Computed values

RPBE on r2SCAN+rVV10 geometries run on one Ca atom on a free-standing octahedral (1T) SnS2 monolayer missing one S atom from its upper face (remark: the same calculation in r2SCAN+rVV10 missed its lab check; a lower state that displaces an atom of the sheet isn't counted) finished: binding energy at the most stable site, relative to the free atom (positive = bound) = 3.97 eV, relative energy of the deepest site (zero: adatom on pristine sheet) = -0.67 eV
r²SCAN run on orthorhombic nickel monosilicide [Pnma, no. 62], complex of off-centre C_Ni with one H interstitial, MnP prototype, 96-site cell, d = 3.95 Å, non-overlapping host neighbour shells, C neighbours: 4 Si + 1 Ni, H neighbours: 3 Ni + 1 Si (remark: not checked against measurements; may include binding to the vacancy beside C; the interaction reaches far, so further shells and periodic images may matter) finished: pair binding energy (positive when binding is favorable) = 0.133 eV